With transition-state theory on r2SCAN+rVV10, we obtain for the reaction MoCl5 → MoCl4* + Cl* at a full inhibitor layer of C6H6 (bound by C6H6 → C6H5* + ½ H2; 2.7 per nm²) on clean W(110) surface (1.48 nm² cell, gas at 10 Pa) (remark: not checked against measurements; each molecule is taken to wait as the bound ion; from a constrained structure, not a true saddle; the inhibitors move aside, over an unknown barrier; the rate leaves out the wait in a deeper state, so may be far too fast; the top may be a constrained point on the way into the layer; the top may be too high; with estimated vibrations) a log10 of the reverse rate constant in s⁻¹ (400 °C) of 2.9.
Calculations on the reaction Co(iPr-amd)2 → C16H33CoN4* + H* (by C-H scission, with the H going to the surface's N; Co(iPr-amd)2 = bis(N,N'-diisopropylacetamidinato)cobalt) on TiN(100) (clean surface) (1.78 nm² cell, gas at 10 Pa) with transition-state theory on r2SCAN+rVV10 (remark: this method missed its lab check on sticking probabilities; the adsorbed molecule has a nearly broken bond) yield a Arrhenius activation energy of the reaction from the adsorbed state (250 °C) of 1.24 eV, a log10 of the prefactor of the reaction from the adsorbed state in s⁻¹ (250 °C) of 11.4, a log10 of the rate constant of the reaction from the adsorbed state in s⁻¹ (250 °C) of -0.5 and a log10 of the forward rate per site in s⁻¹, ignoring the reverse reaction (250 °C) of -0.7.
Calculations on the reaction Ti(NMe2)4 → Ti(NMe2)3* + NMe2* (Ti(NMe2)4 = tetrakis(dimethylamido)titanium) on model Ru native oxide: disordered RuO₂ overlayer on Ru(0001), 3.8 OH per nm² (1.57 nm² cell, gas at 10 Pa) with transition-state theory on r2SCAN+rVV10 (remark: this method missed its lab check on sticking probabilities; includes a change of the surface's moments; includes a rearrangement of the surface; one patch of a glass that a learned potential made; other bonds change too; the product can fall back, so it assumes a further step that takes 1 s; with estimated vibrations) yield a log10 of the net rate per site in s⁻¹, ignoring competing reactions (150 °C) of -8.5, a log10 of the net rate per site in s⁻¹, ignoring competing reactions (250 °C) of -7.0, a log10 of the net rate per site in s⁻¹, ignoring competing reactions (350 °C) of -6.0 and a log10 of the net rate per site in s⁻¹, ignoring competing reactions (450 °C) of -5.3.
Calculations on the reaction O-H* + Al(iBu)3 → O-Al(iBu)2* + isobutane (Al(iBu)3 = triisobutylaluminium) at a full inhibitor layer of (dimethylamino)trimethylsilane (bound by SiMe3(NMe2) + H* → SiC3H9* + C2H7N; 2.8 per nm²), less one molecule per cell, on amorphous SiO2 with 4.1 OH per nm² (1.45 nm² cell) with rev-vdW-DF2//r2SCAN+rVV10 (remark: not checked against measurements; one patch of a glass that a learned potential made; the slab has a lower form) yield a transition-state energy (relative to the separated reactants) of -0.21 eV, an activation barrier (from the adsorbed state) of 0.68 eV, a shift of the transition-state energy by the inhibitor (inhibited less uninhibited surface, each at its best site) of 0.72 eV, a reaction energy (from the separated reactants to the adsorbed products) of -2.53 eV and a reaction energy (from the separated reactants to the separated products) of -2.20 eV.
With rev-vdW-DF2//r2SCAN+rVV10, we obtain for H2 adsorbed on product state of O-H* + Mo(PhEt)2 → O-Mo(PhEt)(PhEt·H)* on a-Al₂O₃ at 7.2 OH nm⁻² (2.22 nm² cell) (remark: not checked against measurements; one patch of a glass that a learned potential made; the slab has a lower form) a molecular adsorption energy (negative if bound) of -0.06 eV.
Calculations on the reaction O-H* + Y(MeCp)3 → O-Y(MeCp)2* + MeCpH (Y(MeCp)3 = tris(methylcyclopentadienyl)yttrium) at a full inhibitor layer of butanethiol (bound by BuSH + OH* → C4H9S* + H2O; 3.3 per nm²), less one molecule per cell, on a-HfO₂ slab with 6.7 surface OH per nm² (1.19 nm² cell) with HSE06-D3(BJ)//r2SCAN+rVV10 (remark: not checked against measurements; one patch of a glass that a learned potential made; the separated products may be too high) yield a reaction energy (from the separated reactants to the separated products) of -0.39 eV.
With transition-state theory on r2SCAN+rVV10, we obtain for the reaction [C5H14NSi]* + HfCpCl3 → Cl* + [C5H14NSi]Hf(C5H5)Cl2* (HfCpCl3 = trichloro(cyclopentadienyl)hafnium) at a full inhibitor layer of (dimethylamino)trimethylsilane (bound by SiMe3(NMe2) → SiC5H14N* + ½ H2; 1.9 per nm²) on bare Ru(0001) (1.57 nm² cell, gas at 10 Pa) (remark: not checked against measurements; an unconfirmed saddle; with estimated vibrations) a log10 of the prefactor of the reaction from the adsorbed state in s⁻¹ (250 °C) of 11.8 and a log10 of the rate constant of the reaction from the adsorbed state in s⁻¹ (250 °C) of 1.8.
With transition-state theory on optB88-vdW//r2SCAN+rVV10, we obtain for the reaction AlCl3 → AlCl* + Cl* + Cl* on clean Mo(110) surface (1.12 nm² cell, gas at 10 Pa) (remark: r2SCAN+rVV10 missed its lab check on sticking probabilities; an upper limit; no saddle was found) a log10 of the net rate per site in s⁻¹, ignoring competing reactions (150 °C) of 4.3, a log10 of the net rate per site in s⁻¹, ignoring competing reactions (250 °C) of 4.3, a log10 of the net rate per site in s⁻¹, ignoring competing reactions (350 °C) of 4.3 and a log10 of the net rate per site in s⁻¹, ignoring competing reactions (450 °C) of 4.2.